{"formula": "Co5Mo2Ni4W", "sg": "#25", "case": "2 GPa", "xc": "TM", "DOS within ~0.4 eV of E_F [states/eV per atom]": 1.149}
{"formula": "CdO7Si2Zr", "sg": "#5", "xc": "PBEsol", "computed band gap [eV]": 3.65}